First-principles data

compound & symmetry & theory & rigidity modulus [GPa] & modulus of elasticity [GPa] \\
\hline
LuPt & Pnma & r²SCAN & 37 & 100 \\
RbCuSb2Se3S & Cmcm & r2SCAN+rVV10 & 20.1 & 52.4 \\
CsNaGeF6 & F-43m & r²SCAN & 11 & 29 \\
V6GaSi & Pm-3 & r²SCAN & 76.1 & 202 \\